At the r2SCAN+U level, Cu2FeF6 (No. 2) shows a formation enthalpy of -2.07 eV per atom.

According to PBEsol, BaCoPd4 (No. 187) has a formation enthalpy of -0.16 eV per atom.

At the r2SCAN+U level, In3Ga4V9O24 (No. 164) shows a formation enthalpy of -2.31 eV per atom.

At the r2SCAN+rVV10 level, AgBiRuO4 (P1) shows a formation enthalpy of -1.04 eV per atom.

According to r2SCAN, FePd2Be3 (No. 123) has a formation enthalpy of -0.37 eV per atom.

According to r2SCAN+rVV10, Bi5Au2S3 (No. 65) (nonmagnetic calculation) has a formation enthalpy of -0.19 eV per atom.

According to r2SCAN+rVV10, ZnSnSe2 (No. 31) has a formation enthalpy of -0.63 eV per atom.

According to r2SCAN, Co2NiB2 (No. 65) has a formation enthalpy of -0.13 eV per atom.

According to r2SCAN+rVV10, TiTa2O7 (Pnna) has a formation enthalpy of -3.17 eV per atom.

According to r2SCAN, MnFe2Pd (No. 123) has a formation enthalpy of -0.14 eV per atom.

According to r2SCAN+rVV10, BiScIrO6 (P42nm) has a formation enthalpy of -1.78 eV per atom.

At the r2SCAN level, Ga2GeO5 (No. 12) shows a formation enthalpy of -1.96 eV per atom.

According to r2SCAN+rVV10, BaMo2O6 (C2/c) has a formation enthalpy of -2.54 eV per atom.

According to r2SCAN, Ag2MgGeS4 (Pc) has a formation enthalpy of -0.66 eV per atom.

At the r2SCAN+rVV10 level, SnRu2Se4 (No. 194) shows a formation enthalpy of -0.17 eV per atom.

At the r2SCAN level, CuCr4VS8 (No. 51) shows a formation enthalpy of -1.00 eV per atom.

According to r2SCAN, Fe5CoSn2 (No. 38) has a formation enthalpy of 0.06 eV per atom.

According to r2SCAN+rVV10, Ag2CdSiS4 (No. 121) has a formation enthalpy of -0.55 eV per atom.

According to r2SCAN, Cs2AgI (No. 225) has a formation enthalpy of -0.81 eV per atom.

According to r2SCAN, L12 TiPt3 has a formation enthalpy of -0.92 eV per atom.

At the r2SCAN level, SrGa2GeN4 (No. 144) shows a formation enthalpy of -0.57 eV per atom.

At the r2SCAN level, Hf(CO3)2 (No. 205) shows a formation enthalpy of -2.17 eV per atom.

According to r2SCAN+rVV10, HgBeO2 (No. 1) has a formation enthalpy of -1.68 eV per atom.

According to r2SCAN+U, Cu5FeRh6O13 (No. 4) has a formation enthalpy of -0.95 eV per atom.